Relaxed structures from a DFT study of an Al vacancy near the interface of Si3N4 on the polar faces of Al0.25Ga0.75N

They can include metastable forms and reference structures, such as a clean host or a free molecule. Learned potentials proposed many of the starting structures, and made any amorphous part.

A periodic cell (Al39Ga110H42N292Si100, charge -2, net moment 1 μB), relaxed in HSE06:
583
Lattice="11.0371 11.4701 0 -11.9201 11.4701 0 -0.3003 -0.2072 23.7841" pbc="T T T"
H -4.133 10.306 0.03
N -1.018 1.258 0.189
Si 0.789 1.836 0.354
N -1.713 12.662 0.476
N -0.402 18.115 0.522
N -2.272 4.415 0.62
N 0.032 6.602 0.554
N -2.746 15.885 0.682
N 2.14 8.892 0.842
N -0.903 9.663 0.837
N -7.176 11.086 0.791
N 4.326 11.081 0.768
N -4.912 13.454 0.819
N 6.591 13.472 0.797
N 3.391 14.185 0.83
N 0.306 14.998 0.834
N -5.832 16.496 0.76
N 5.621 16.531 0.763
N -1.304 21.175 0.803
N -3.166 7.375 0.923
N -6.23 8.059 0.937
N 5.282 8.061 0.909
N -8.053 14.166 0.878
N -3.592 18.862 0.907
N 1.689 20.411 0.859
N 3.119 5.796 1.03
N -3.992 10.421 1.02
N 7.579 10.504 0.99
N 1.21 11.88 0.972
N 2.656 17.296 0.98
Ga -2.666 2.558 1.105
N -10.312 11.972 1.066
N 0.805 3.311 1.224
Al 9.39 11.08 1.25
Ga -3.16 13.967 1.247
Ga -0.427 4.749 1.262
Ga -1.314 7.813 1.331
Al -2.206 10.956 1.325
Ga -1.765 19.356 1.32
Ga -3.617 5.563 1.401
Ga 1.777 7.028 1.35
Al -10.628 10.232 1.448
Al 0.852 10.176 1.42
Ga -5.364 11.745 1.421
Ga 6.137 11.767 1.394
Ga 2.941 12.36 1.435
Al -0.024 13.146 1.351
Ga -6.217 14.667 1.409
Ga 5.269 14.682 1.362
Ga 2.141 15.573 1.449
Ga -0.967 16.354 1.387
Ga -4.087 17.063 1.425
Ga 1.344 18.546 1.366
Ga 2.555 4.073 1.463
Al 4.782 6.282 1.46
Ga 7.036 8.697 1.491
Ga -7.562 9.341 1.516
Ga 3.916 9.328 1.487
Ga -8.519 12.386 1.502
Al 4.323 17.757 1.47
Ga -4.473 8.627 1.55
N -2.643 2.525 3.188
N -2.231 10.943 3.243
N 9.291 10.976 3.191
N -0.494 4.873 3.265
N -3.638 5.547 3.342
N -1.367 7.853 3.3
N 0.878 10.081 3.333
N 6.114 11.687 3.348
N -0.068 13.233 3.271
N -3.105 13.993 3.259
N 5.237 14.8 3.334
N -0.942 16.33 3.304
N -1.793 19.339 3.283
N 0.462 21.558 3.339
N 2.651 4.084 3.445
N -6.643 6.338 3.387
N 4.873 6.356 3.38
N 1.751 7.127 3.372
N 6.985 8.651 3.413
N -7.56 9.326 3.441
N 3.919 9.333 3.415
N -5.365 11.677 3.377
N -8.381 12.423 3.423
N 3.072 12.431 3.382
N -6.224 14.8 3.371
N 2.146 15.53 3.4
N -4.073 17.035 3.356
N 1.303 18.594 3.37
N -4.514 8.616 3.461
N 0.435 1.754 3.622
Ga -1.383 1.264 3.928
Ga 0.85 3.598 3.9
Ga -2.229 4.299 3.9
Al 3.077 5.856 3.901
Ga -0.914 9.644 3.929
Ga 7.499 10.464 3.93
Ga 1.263 11.919 3.905
Ga -1.803 12.716 3.942
Ga -4.898 13.488 3.93
Ga 6.596 13.503 3.874
Ga -2.704 15.769 3.943
Al 2.611 17.304 3.912
Ga -1.345 21.145 3.922
Ga -0.019 6.606 3.966
Ga -3.128 7.335 3.966
Al -6.242 8.081 4.023
Al 5.254 8.105 3.996
Al 2.158 8.857 3.99
Ga -4 10.434 3.972
Ga 4.374 11.152 4.018
Ga -10.158 11.893 3.971
Ga -7.987 14.247 4.01
Ga 3.484 14.232 3.972
Ga 0.374 14.998 3.957
Al -5.807 16.54 3.974
Al 5.67 16.53 3.956
Ga -0.463 18.092 3.986
Ga -3.572 18.836 3.953
Al 1.723 20.323 4.007
Ga -7.091 11.14 4.057
N -5.356 5.047 5.848
N 3.027 5.865 5.848
N 2.569 17.316 5.845
N -1.368 1.237 5.895
N 0.803 3.573 5.919
N -2.208 4.307 5.876
N -0.015 6.57 5.935
N -3.129 7.362 5.91
N -6.27 8.131 5.903
N 5.221 8.146 5.881
N -9.297 8.852 5.907
N 2.184 8.863 5.896
N -0.927 9.657 5.885
N -4.038 10.457 5.928
N 7.452 10.469 5.894
N -10.188 11.922 5.938
N 1.268 11.937 5.886
N -1.808 12.701 5.898
N -4.913 13.43 5.908
N 6.569 13.439 5.868
N 3.47 14.227 5.918
N 0.345 15.02 5.915
N -2.654 15.777 5.897
N -5.792 16.521 5.862
N -0.461 18.035 5.938
N -3.568 18.842 5.897
N -1.363 21.132 5.876
N -7.084 11.129 6.005
N 4.392 11.138 5.973
N -7.999 14.223 5.952
Ga 0.41 1.764 6.532
Ga -2.701 2.515 6.495
Ga 2.589 4.07 6.51
Al -0.477 4.811 6.506
Ga -3.585 5.557 6.481
Ga -6.689 6.318 6.507
Ga 4.794 6.336 6.506
Al 1.738 7.101 6.48
Ga -1.348 7.874 6.525
Ga -4.483 8.644 6.505
Ga 6.998 8.662 6.489
Al -7.566 9.365 6.532
Al 3.915 9.373 6.51
Ga 0.848 10.15 6.541
Ga -2.25 10.918 6.545
Ga 9.231 10.929 6.536
Al -5.349 11.686 6.542
Al 6.131 11.695 6.505
Ga 3.03 12.439 6.548
Ga -3.142 13.974 6.512
Ga -6.229 14.737 6.538
Ga 5.247 14.731 6.511
Ga 2.142 15.523 6.511
Al -0.925 16.277 6.517
Ga -4.03 17.04 6.49
Al 1.294 18.564 6.49
Ga -1.794 19.354 6.523
Ga -10.63 10.144 6.564
Ga -8.435 12.442 6.587
Ga -0.041 13.211 6.551
N -2.713 2.507 8.443
N -0.48 4.796 8.412
N -3.643 5.555 8.424
N 1.735 7.1 8.377
N 6.957 8.634 8.438
N -7.547 9.329 8.422
N 3.934 9.332 8.404
N -5.37 11.688 8.446
N 6.109 11.691 8.416
N -0.92 16.263 8.414
N -4.081 17.029 8.429
N 1.293 18.565 8.38
N 0.429 1.707 8.518
N 2.627 4.015 8.482
N -6.643 6.314 8.471
N 4.84 6.322 8.472
N -1.365 7.913 8.472
N -4.523 8.628 8.453
N -10.624 10.188 8.531
N 0.855 10.192 8.517
N -2.258 10.915 8.5
N 9.223 10.918 8.489
N -8.48 12.474 8.544
N 2.992 12.473 8.514
N -0.016 13.172 8.524
N -3.153 13.974 8.456
N -6.274 14.759 8.498
N 5.2 14.755 8.476
N 2.179 15.478 8.475
N -1.806 19.385 8.467
Ga -2.269 4.314 9.019
Al -5.362 5.032 9.042
Ga -0.03 6.605 9.021
Ga -3.154 7.358 9.014
Al -6.246 8.087 9.03
Al 5.233 8.094 9.022
Ga 4.324 11.136 9.05
Ga -2.713 15.783 9.025
Ga -0.474 18.075 9.021
Ga -3.599 18.836 9.009
Ga -1.379 1.243 9.095
Ga 0.854 3.523 9.119
Ga 3.031 5.82 9.087
Ga -9.315 8.855 9.114
Ga 2.164 8.859 9.103
Ga -4.042 10.408 9.093
Ga 7.436 10.415 9.076
Ga -7.155 11.133 9.075
Ga -1.823 12.706 9.108
Ga -4.93 13.472 9.099
Ga 6.549 13.472 9.078
Al -8.012 14.237 9.109
Al 3.467 14.229 9.091
Ga 0.411 14.987 9.123
Al -5.804 16.509 9.051
Ga 2.589 17.284 9.086
Ga -0.91 9.691 9.192
Al -10.195 11.929 9.163
Al 1.286 11.923 9.158
Ga -1.355 21.167 9.192
N -2.281 4.313 10.944
N -5.347 4.998 10.938
N -0.018 6.64 10.948
N -3.133 7.379 10.925
N -6.265 8.081 10.918
N 5.213 8.084 10.911
N -2.722 15.781 10.949
N -5.789 16.471 10.946
N -0.46 18.11 10.944
N -3.576 18.852 10.918
N -1.41 1.295 11.041
N 2.966 5.843 11.038
N 7.43 10.411 11.04
N -7.211 11.043 11.013
N 4.269 11.045 10.992
N -8.014 14.239 11.01
N 3.465 14.235 10.992
N 2.525 17.31 11.033
N 0.822 3.498 11.12
N -9.299 8.803 11.079
N 2.179 8.805 11.074
N -4.049 10.409 11.058
N -10.233 11.921 11.085
N 1.247 11.919 11.08
N -1.85 12.762 11.052
N 6.597 13.449 11.051
N -4.882 13.45 11.07
N 0.381 14.965 11.12
N -0.92 9.751 11.215
N -1.364 21.224 11.209
Ga -0.509 4.863 11.527
Ga -0.95 16.333 11.523
Al 0.354 1.71 11.637
Al -2.692 2.579 11.566
Ga -3.614 5.617 11.58
Ga -6.693 6.266 11.557
Ga 4.783 6.268 11.561
Ga -1.38 7.895 11.615
Ga -4.494 8.59 11.572
Ga 6.982 8.595 11.56
Al -7.551 9.26 11.606
Al 3.927 9.262 11.598
Ga -5.456 11.638 11.609
Ga 6.023 11.638 11.589
Al -0.084 13.175 11.638
Al -3.132 14.047 11.577
Ga -6.25 14.701 11.643
Ga 5.23 14.697 11.625
Ga -4.057 17.09 11.578
Ga -1.823 19.369 11.601
Al 1.666 7.07 11.679
Ga -8.447 12.437 11.707
Ga 3.036 12.434 11.693
Al 1.226 18.539 11.674
Ga 2.601 4.059 11.79
Ga -2.348 11.025 11.762
Ga 9.128 11.03 11.752
Ga 2.164 15.524 11.776
Ga -10.536 10.117 11.866
Ga 0.945 10.114 11.869
H 0.233 1.507 13.214
H -0.197 12.973 13.215
H -8.239 12.586 13.288
H 3.249 12.586 13.274
N -2.552 2.942 13.37
N 6.965 8.265 13.443
N -5.842 11.498 13.44
N 5.64 11.492 13.419
N -2.982 14.41 13.381
N -1.13 16.663 13.448
N -0.691 5.188 13.453
N -3.41 5.759 13.495
N -6.477 6.096 13.455
N 5 6.093 13.46
N 1.374 7.15 13.55
N -1.501 7.8 13.507
N -4.511 8.265 13.456
N 4.044 8.68 13.549
N -3.848 17.232 13.492
N 0.936 18.621 13.542
N -1.942 19.276 13.489
N -7.433 8.681 13.553
N 2.928 4.28 13.67
N -6.366 14.609 13.747
N 5.119 14.605 13.728
N 2.497 15.745 13.653
N -9.915 9.826 13.809
N 1.563 9.825 13.814
N -2.915 11.471 13.812
N 8.563 11.468 13.796
H -0.032 4.52 13.884
Si -2.335 4.556 13.93
H -7.228 9.611 13.949
H 4.249 9.61 13.946
H 6.088 14.859 13.946
Si -2.773 16.03 13.926
H -0.468 15.998 13.876
Si -3.097 7.398 14.022
Si -6.003 7.606 14.046
Si 5.473 7.606 14.041
H -5.399 14.866 13.97
Si -3.539 18.875 14.004
Si -0.229 6.824 14.133
Si -0.67 18.304 14.111
Si -7.396 16.121 14.235
Si 4.095 16.116 14.216
H 0.437 2.648 14.312
Si 2.369 8.336 14.319
H 0 14.107 14.303
Si 1.926 19.811 14.313
H -2.177 10.98 14.367
H 9.303 10.98 14.351
Si -4.539 11.197 14.503
Si 6.94 11.192 14.487
Si -6.326 12.826 14.48
Si 5.158 12.819 14.459
Si -3.09 13.194 14.569
Si 8.386 13.194 14.556
N 0.534 3.387 15.015
N 0.101 14.853 14.999
Si 2.151 3.908 15.141
Si -10.591 10.595 15.108
Si 0.884 10.589 15.114
N 6.81 12.858 15.141
Si 1.719 15.371 15.12
N -4.666 12.864 15.157
N -10.406 12.266 15.372
N 1.071 12.262 15.376
N -0.82 10.641 15.528
N -1.259 22.11 15.513
N -2.293 4.3 15.593
N -2.722 15.779 15.591
N -1.386 1.825 15.732
N 5.672 7.656 15.747
N -3.039 7.835 15.729
N -8.578 14.213 15.716
N 2.912 14.207 15.698
N -3.475 19.324 15.705
N -5.815 7.657 15.754
N -4.91 10.184 15.799
N 6.569 10.182 15.785
N 4.205 11.943 15.765
N -7.284 11.95 15.786
N -1.824 13.3 15.756
N -0.412 6.757 15.88
N 4.235 16.301 15.948
N -0.851 18.251 15.859
Si -0.885 3.441 16.037
N -8.697 8.043 16
N 2.792 8.034 16.003
Si -1.312 14.918 16.022
N -7.259 16.306 15.965
Si -0.112 0.8 16.113
Si -0.552 12.264 16.136
Si 2.568 12.645 16.137
H -2.473 5.077 16.212
Si -8.929 12.658 16.167
H -2.885 16.566 16.204
N 1.481 16.723 16.241
N 1.915 5.247 16.27
Si -4.466 8.589 16.3
Si 7.015 8.592 16.285
Si -7.135 7.93 16.745
Si 4.355 7.92 16.749
N -10.219 10.013 16.745
N 1.261 10 16.745
Si -2.136 19.047 16.744
Si -1.694 7.549 16.77
Si -6.235 10.873 16.796
Si 5.247 10.865 16.787
Si 4.066 14.811 16.844
Si -7.43 14.819 16.863
Si 0.46 5.72 17.045
H -5.517 13.559 16.972
H 5.974 13.552 16.968
Si 0.027 17.216 17.001
Si 3.4 5.395 17.09
Si 2.969 16.862 17.055
Si -0.834 21.668 17.14
Si -0.389 10.181 17.151
N -7.27 9.574 17.37
N 4.217 9.571 17.37
N -0.438 4.172 17.487
Si 2.483 9.139 17.462
Si -8.996 9.161 17.454
N -0.865 15.674 17.463
N -6.268 13.849 17.597
N 5.217 13.835 17.593
H -4.673 6.062 17.69
H -5.125 17.487 17.669
N -0.16 0.32 17.831
N -1.212 8.902 17.781
N -9.408 12.848 17.801
N 2.125 12.819 17.779
N -1.644 20.38 17.779
N -0.605 11.774 17.855
N -2.541 17.887 17.929
N 3.571 18.175 17.947
N -2.083 6.399 17.966
N 4.053 6.701 17.955
N -4.441 8.783 18.008
N 7.061 8.769 17.994
N 6.356 11.59 18.042
N 3.011 15.467 18.048
N 3.447 3.999 18.086
N -5.155 11.603 18.058
H -9.979 12.116 18.195
H 1.575 12.077 18.183
N 0.132 18.222 18.427
N 0.588 6.714 18.465
Si -4.014 17.44 18.633
Si -3.569 5.99 18.665
Si -4.168 10.378 18.74
Si 7.34 10.366 18.731
H -3.275 13.627 18.769
Si 2.212 14.186 18.796
N -1.89 2.191 18.901
Si -1.486 3.869 18.917
Si -9.264 14.187 18.861
Si -1.878 15.352 18.899
Si -6.143 12.772 19.047
Si 5.417 12.763 19.032
N -2.283 13.674 18.966
Si -1.126 0.696 19.241
N -3.181 4.432 19.234
N 2.08 8.827 19.182
N -9.402 8.85 19.193
N -3.581 15.889 19.207
Si -1.379 17.979 19.218
Si -0.911 6.471 19.278
N -2.543 10.671 19.336
N 8.957 10.677 19.319
Si -1.584 12.138 19.266
H 8.208 13.646 19.284
Si 6.478 8.117 19.549
Si -1.415 9.277 19.479
Si -1.846 20.769 19.481
Si -5.008 8.126 19.568
Si 4.238 6.281 19.701
Si 3.792 17.748 19.672
Si 1.593 7.218 19.835
N -6.995 11.331 19.831
N 4.516 11.389 19.825
N 0.85 14.492 19.834
Si 1.125 18.739 19.781
N -0.583 4.916 19.947
N -7.976 13.663 19.87
N -1.003 16.446 19.92
N 1.406 2.985 20.038
N 3.375 13.734 19.953
N 4.899 16.383 20.017
N -4.017 6.87 20.094
N -6.622 7.925 20.114
N 4.882 7.923 20.115
N -6.51 16.35 20.053
N 2.077 17.332 20.116
N -4.452 18.311 20.073
N 2.61 5.894 20.179
N -1.624 7.762 20.164
N -4.87 9.748 20.181
N 6.617 9.733 20.16
N -2.059 19.238 20.158
N -5.509 13.936 20.259
N 5.924 13.976 20.258
Si -4.844 15.522 20.304
Si -4.425 4.099 20.354
N -0.069 9.893 20.402
Si 1.675 10.039 20.409
Si -9.796 10.068 20.447
N -9.822 11.791 20.414
N 1.665 11.777 20.353
N -0.509 21.36 20.44
Si 0.666 16.125 20.462
Si 4.743 9.708 20.646
Si -7.033 14.804 20.638
Si 4.409 14.842 20.62
Si 0.997 4.549 20.702
Si -6.733 9.709 20.671
Si -8.179 12.156 20.677
Si 3.298 12.178 20.656
H -0.425 10.696 20.931
Si 0.657 13.053 20.906
H -0.875 22.194 20.924
N -0.548 0.936 20.958
N -0.96 12.393 20.998
Si 1.065 1.579 21.08
Si -2.809 7.349 21.335
H 0.074 8.18 21.334
Si -3.264 18.808 21.303
H -0.331 19.688 21.344
N 0.641 7.341 21.39
N 0.219 18.83 21.391
N 3.096 9.882 21.511
N -8.38 9.857 21.56
Si 7.2 10.014 21.773
Si -4.243 10.07 21.775
N -2.212 2.915 22.002
N -4.345 4.571 22.044
N 7.851 11.63 22.003
N -3.568 11.732 22.029
N -4.608 15.797 22.048
H 7.032 12.237 22.084
Si -1.847 1.324 22.19
N -1.992 6.014 22.206
N -3.302 8.733 22.183
N 8.135 8.666 22.186
N 0.31 16.288 22.177
N -2.394 17.477 22.202
N 0.735 4.756 22.308
N -5.973 10.111 22.275
N 5.477 10.081 22.253
H -4.379 12.299 22.294
N -7.82 12.401 22.336
N 3.594 12.397 22.334
N -7.492 15.07 22.275
N 3.969 15.123 22.261
H 5.378 6.114 22.394
Si -2.129 12.708 22.377
N 1.185 13.742 22.402
N -1.84 14.491 22.387
Si -0.178 6.12 22.498
H -6.406 6.2 22.469
Si -0.631 17.7 22.481
Si -2.685 4.381 22.598
N 1.576 1.973 22.681
Si -2.991 15.864 22.69
Si -7.44 10.812 22.817
Si 4.024 10.806 22.797
Si -6.22 16.199 22.786
Si 5.151 16.322 22.788
Si 2.942 13.868 22.895
Si -0.1 14.81 22.892
Si -8.565 13.813 22.958
H -9.568 8.73 23.624
H 1.896 8.671 23.605
H -1.249 9.433 23.599
H -1.614 20.949 23.566
H -3.502 7.334 23.697
H -6.502 7.901 23.702
H 4.993 7.905 23.673
H -3.942 18.826 23.679
H 7.172 10.301 23.774
